Simulation summary

La3SiN in #221, face: (1 0 0), rich: Si by r2SCAN => (100) surface energy γ for the lowest-energy termination at the silicon-rich limit 0.67 J m⁻², work function of the most stable (100) termination in the Si-rich limit 2.27 eV